{"formula": "GeSi2", "sg": "P3m1", "xc": "DFT (r2SCAN)", "Voigt–Reuss–Hill shear modulus [GPa]": 66.04, "E_Hill [GPa]": 159.0, "single-crystal elastic constant C11 [GPa]": 186.0, "single-crystal elastic constant C12 [GPa]": 46.43, "single-crystal elastic constant C13 [GPa]": 36.32}
{"formula": "Sn2SSe2Te", "sg": "P-3m1, no. 164", "xc": "PBE+D3(BJ)", "near-Fermi-level density of states (DOS, window half-width ≈ 0.4 eV) [states/eV per atom]": 0.489}
{"formula": "FePt2Ni", "sg": "Cmmm, no. 65", "case": "+2% biaxial strain in the (001) plane", "xc": "DFT (PBEsol)", "atomic volume [Å³ per atom]": 13.4}
{"formula": "Ge4N4OS", "sg": "Cm, no. 8", "xc": "DFT (LDA)", "electron effective mass [m_e]": 0.29}
{"formula": "Pt4GeSi3", "sg": "Pm, no. 6", "xc": "DFT (PBEsol)", "lattice parameter a [angstrom]": 5.637, "unit-cell edge length b [angstrom]": 3.618, "c-axis lattice parameter [angstrom]": 5.992, "crystal density [g/cm3]": 12.74, "⟨d_NN⟩ [angstrom]": 2.435, "conventional unit cell angle β [°]": 90.13}
{"formula": "GaAl2B3N6", "sg": "Cm, no. 8", "case": "+0.75% uniaxial strain along [010]", "xc": "PBE+D3(BJ)", "E(ε) − E(0) [meV atom⁻¹]": 0.840, "σ_uniaxial (tensile > 0) [GPa]": 4.311}
{"formula": "MgZnO2", "sg": "Pmc21", "case": "-1.6% uniaxial strain along [100]", "xc": "DFT (r2SCAN)", "electron effective mass [m_e]": 0.30}
{"formula": "LuYAl2O6", "sg": "P4/mmm, no. 123", "xc": "DFT (PBEsol)", "harmonic average of the effective mass of holes over crystal directions [m_e]": 0.725}
{"formula": "Y2Sc4InN7", "sg": "R3m", "case": "+3% biaxial strain in the (11-20) plane, other dimensions held", "xc": "DFT (PBE)", "remark": "doubtful", "electron effective mass [m_e]": 0.32}
{"formula": "ZrTi3O8", "sg": "Cmmm, no. 65", "case": "+3% shear strain between [100] and [010]", "xc": "DFT (PBE)", "theoretical smallest direct gap [eV]": 2.177}
{"formula": "Mg3ZnO4", "sg": "C2/m", "xc": "DFT (PBE)", "lattice parameter a [angstrom]": 10.01, "unit-cell edge length b [angstrom]": 3.022, "c-axis lattice parameter [angstrom]": 5.228, "crystal density [g/cm3]": 4.314, "⟨d_NN⟩ [angstrom]": 2.126, "conventional unit cell angle β [°]": 100.1}
{"formula": "HfGe2TiO8", "sg": "C2/m, no. 12", "xc": "SevenNet-l3i5 (machine-learned potential)", "formation energy [eV/atom]": -2.42}